1. superlattice built from repeated rutile TiO$_2$/GeO$_2$ (001) bilayers, alternating layers 1 and 3 cation planes thick, mechanically free: HSE06 on r²SCAN+rVV10 geometries (remark: not checked against measurements) total energy minus that of 0.25 rutile TiO$_2$ and 0.75 rutile GeO$_2$ combined 77.0 meV per formula unit